First-principles data

At the BLYP level, a scandium-on-calcium substitution (Sc_{Ca}) in Ba2CaAl2P4 (barium calcium aluminum phosphide) (space group #2) (1 out of 4) (remark: doubtful: it includes the strain energy of another functional's geometry) shows a substitution energy of 0.5 eV. At the r²SCAN level, a calcium-on-yttrium substitution (Ca_{Y}) (site 2 of 2) in Y-Sc-Pt compound Y3ScPt12 (space group #123) (1 out of 6) shows a density of states within about 0.4 eV of the Fermi level of 0.652 states/eV per atom. According to PET-MAD-S 1.6 (machine-learned potential), the (001) facet of Ag-In compound Ag3In (space group #59) (5.1 Å thick layer) has a surface energy of 0.7 J/m2. According to PBEsol, a tin-on-bismuth substitution (Sn_{Bi}) in a sheet of BiSb3S3Te3 (1 out of 4) has a lattice constant a of 4.074 Å, a lattice constant b of 7.056 Å, a height between the outermost atoms of 7.476 Å, a mean distance from the doped site to its 6 nearest neighbours of 2.894 Å and a change in area per atom of -0.587 %.